Computed values

cadmium-doped HfO2, monoclinic P21/c polymorph, 3.12% cation-site substitution, 1.56% of O sites vacant as compensation, stress-free, one quasi-random Hf31CdO63 cell by r2SCAN+rVV10 => CN_eff(Cd) 5.6, average bond length of Cd 2.248 Å, CN_eff(Hf) 6.7, average bond length of Hf 2.123 Å, CN_eff(O) 3.4, average bond length of O 2.126 Å
antipolar Pbca phase of Hf0.5Zr0.5O2 with Cd substituted on 3.12% of the cation sites and 1.56% of the O sites vacant for charge compensation, stress-free, one quasi-random Zr16Hf15CdO63 cell by r2SCAN+rVV10 => CN_eff(Cd) 5.8, average bond length of Cd 2.281 Å, CN_eff(Hf) 6.7, average bond length of Hf 2.128 Å, CN_eff(Zr) 6.8, average bond length of Zr 2.148 Å